First-principles data

We ran PBEsol on InSc$_2$Y$_3$N$_6$ (space group Cm) and found that its average electron effective mass is 0.23 mₑ.
We ran PBE0@PBE on an ultrathin sheet of In$_6$Se$_5$S (strained +2% along both in-plane axes) (remark: doubtful) and found that its ionisation energy is 6.66 eV.